Crystal; Symmetry; Case; Functional; Remark; Result; lab value
Y4PtAl3; Pmm2, #25; -3% biaxial strain in the (010) plane; DFT (LDA); -; density of states within about 0.2 eV of the Fermi level 0.873 states/eV per atom; -
AgIn8; I4/mmm; -; BLYP; doubtful: it includes the strain energy of another functional's geometry; energy of formation 0.12 eV per atom; -
Cs2NiTeO6; P-3m1, #164; at 8 GPa; evGW@r2SCAN; -; theoretical band gap 4.94 eV; -
In5AlGa2PAs7; Pm; -4.5% biaxial strain in the (100) plane; evGW@r2SCAN; -; theoretical smallest direct gap 0.839 eV; -
wurtzite CdSe; P63mc, #186; -; MACE-MPA-0 (machine-learned potential); doubtful: it includes the strain energy of another functional's geometry; energy of formation -0.63 eV per atom; formation enthalpy -147.1 kJ/mol (α, 298.15 K, third-law evaluation, Knudsen effusion vapour pressure)
NiCo6Ag; P4/mmm, #123; at 3 GPa; optPBE-vdW; -; theoretical band gap 0.00 eV; -
Rh7Li; Fm-3m, #225; -; r2SCAN+D3(BJ)-ATM+SOC; -; volume 13.4 Å³ per atom; -
La9Fe2Sn3; P-3m1; -; DFT-r2SCAN; -; volume 30.3 Å³ per atom; -
Nb2Co3Pb; P63/mmc, #194; -; DFT-PBE; -; net moment 0.00 μB per atom; -
Ca3TiAl2O9; P-3m1, #164; -; GAM; -; energy of formation -2.30 eV per atom; -
La8W2Te4SeS; C2/m; on the lattice of La8Sb2Te4SeS; DFT-r2SCAN; -; "density of states within about 0.4 eV of the Fermi level 0.714 states/eV per atom; shear modulus (Hill average) 25.01 GPa; Young's modulus (Hill average) 64.11 GPa; Poisson's ratio (Hill average) 0.282; longitudinal speed of sound in a polycrystal 3.515 km/s; transverse speed of sound in a polycrystal 1.937 km/s"; -
KTi2F7; Cmmm; -; DFT-HSE06; -; net moment 0.20 μB per atom; -
Co7Sn3; C2/m, #12; -; PBEsol+DMFT; -; "largest lasting moment of a d shell in the paramagnet 0.919 μB; largest instantaneous moment of a d shell 1.586 μB; mass enhancement of the quasiparticles 2.274"; -
Lu3TiSn2N2; P3m1, #156; -; PET-OMat-S (machine-learned potential); -; bulk modulus 105 GPa; -
CdGeO2; Cm, #8; -; r2SCAN+rVV10; -; "mean distance to the nearest neighbour 1.951 Å; β of the conventional cell 90.01 °"; -
Na2IrF6; P-31m, #162; at 5 GPa; SOGGA; -; net moment 0.11 μB per atom; -
BaPtTeS6; P-31c, #163; -; SCAN0; doubtful: it includes the strain energy of another functional's geometry; energy relative to the P312 order 0.371 meV/atom; -
CTe2; P42/mnm; at 2 GPa; rVV10; without LO-TO splitting; top optical phonon 1047 cm⁻¹; -
MnCo2Pt8; C2/m, #12; -; PBEsol+DMFT; -; "largest lasting moment of a d shell in the paramagnet 3.809 μB; largest instantaneous moment of a d shell 3.936 μB"; -
ZrWCoSi2; I-4m2, #119; -1.5% biaxial strain in the (001) plane; DFT-PBEsol; -; "lattice constant a 3.676 Å; lattice constant c 10.88 Å; density 8.808 g/cm³; mean distance to the nearest neighbour 2.458 Å; shortest distance from Zr to its first shell of neighbours 2.844 Å; longest distance from Zr to its first shell of neighbours 2.844 Å"; -
La2Ir3CuGa4; P-4m2, #115; +2% biaxial strain in the (110) plane; DFT-PBEsol; -; "density of states within about 0.2 eV of the Fermi level 0.693 states/eV per atom; energy relative to the unstrained cell 3.690 meV/atom; mean in-plane stress, positive in tension 1.652 GPa"; -
Hf2Cu6C; Fm-3m, #225; -; DFT-PBEsol; -; energy of formation 0.29 eV per atom; -
Ga2SnTe; I-42d, #122; -; DFT (LDA); doubtful: it includes the strain energy of another functional's geometry; energy of formation -0.12 eV per atom; -
BaMgAg2V2O8; P-3, #147; +0.8% uniaxial strain along [0001]; DFT-r2SCAN; -; "energy relative to the unstrained cell 0.163 meV/atom; uniaxial stress, positive in tension 0.746 GPa"; -
ordered Sn0.375Ge0.375Si0.25; R3m, #160; -; DFT-r2SCAN; -; volume 26.5 Å³ per atom; -
Ba4SiF4; C2/m, #12; -; PET-MAD-S 1.6 (machine-learned potential); -; "shear modulus (Hill average) 9.02 GPa; Young's modulus (Hill average) 24.67 GPa; Poisson's ratio (Hill average) 0.368; longitudinal speed of sound in a polycrystal 3.241 km/s; transverse speed of sound in a polycrystal 1.483 km/s; elastic Debye temperature 161.2 K"; -
ordered AlAs0.375Sb0.625; R3m, #160; at 4 GPa; DFT-r2SCAN; -; mean electron mass 0.36 electron masses; -
ZnGaSnBi3; Imm2, #44; -; optB86b-vdW; doubtful: it includes the strain energy of another functional's geometry; energy of formation 0.11 eV per atom; -
TiWAl10; P312, #149; +0.5% biaxial strain in the (0001) plane; DFT-r2SCAN; doubtful; "largest spin moment on one atom 0.773 μB; energy relative to the unstrained cell 0.640 meV/atom; mean in-plane stress, positive in tension 1.304 GPa"; -
ordered Ba0.5Sr0.5RhO3; P3m1, #156; +3.6% biaxial strain in the (0001) plane; r2SCAN-L; -; "density of states within about 0.2 eV of the Fermi level 0.635 states/eV per atom; energy relative to the unstrained cell 15.07 meV/atom; mean in-plane stress, positive in tension 4.728 GPa"; -
BaNiO2; P3121; -; rigid-ion Morse (force field); -; lowest optical phonon at the zone centre (negative if imaginary) 87.77 cm⁻¹; -
C3H5N9; P-1; at 1.5 GPa; HSE06+D3(BJ); -; theoretical band gap 4.43 eV; -